* YScO3/K0.5Na0.5NbO3 on SrTiO3(001): a dielectric-dependent hybrid + SOC hole barrier from the first layer into the second -0.044 eV, calculated first layer's gap 6.835 eV, calculated second layer's gap 3.110 eV